Formula & Space group & Case & Functional & Remark & Energy of formation [eV] \\
\hline
VMo4Ge3 & C2/c & neutral Mo vacancy, 32-atom cell, from the pure elements & r2SCAN+SOC & doubtful: it includes the strain energy of another functional's geometry & 1.2 \\
MnS$_2$ (manganese disulphide) & - & V$_{\mathrm{Mn}}^{×}$ defect in a sheet, 36-atom cell, Mn-rich growth conditions & r2SCAN meta-GGA & - & 5.8 \\
Mg$_4$ZrNb$_3$N$_8$ & R$\bar{3}$m & V$_{\mathrm{Mg}}^{×}$ defect (site 1 of 2), supercell size: 32 atoms, reference: pure elements & optB86b-vdW & doubtful: it includes the strain energy of another functional's geometry & 3.2 \\
ZrFeCo$_2$ & C2/m & V$_{\mathrm{Zr}}^{×}$ defect (20-fold site), supercell size: 36 atoms, reference: pure elements & r2SCAN+rVV10 & doubtful: it includes the strain energy of another functional's geometry & 3.5 \\
MoIr$_5$Al$_4$ & P4/mmm & V$_{\mathrm{Ir}}^{×}$ defect (site 3 of 3), supercell size: 40 atoms, reference: pure elements & r2SCAN+SOC & doubtful: it includes the strain energy of another functional's geometry & 1.6 \\
Sc$_7$NiI$_{12}$ & R$\bar{3}$ & Sc$_{\mathrm{i}}^{×}$ defect, supercell size: 40 atoms, reference: pure elements & PET-OMat-S (machine-learned potential) & - & 1.1 \\
Pb8S5Se3 & Pm & neutral Se vacancy (site 3 of 3), 32-atom cell, from the pure elements & WC & doubtful: it includes the strain energy of another functional's geometry & 2.6 \\
LaAu5Ga2Sn & P4/mmm & neutral Sn vacancy, 36-atom cell, from the pure elements & r2SCAN meta-GGA & - & 0.5 \\
TaSn$_3$S$_8$ & P$\bar{3}$m1 & V$_{\mathrm{Sn}}^{×}$ defect (site 2 of 2), supercell size: 36 atoms, reference: pure elements & DFT-LDA & doubtful: it includes the strain energy of another functional's geometry & 6.1 \\
NbMoCoAl$_9$ & P312 & Nb$_{\mathrm{Al}}^{×}$ defect (site 1 of 4), supercell size: 36 atoms, reference: pure elements & HSE06 hybrid DFT & doubtful: it includes the strain energy of another functional's geometry & -2.3 \\
In3AlAs4 & P3m1 & neutral In-on-Al antisite, 32-atom cell, from the pure elements & DFT (PBEsol) & - & 0.3 \\
Pd4CuGaAs & P4/mmm & neutral Ga-site vacancy, 28-atom supercell, referenced to the pure elements & r2SCAN+D3(BJ)-ATM & - & 2.0 \\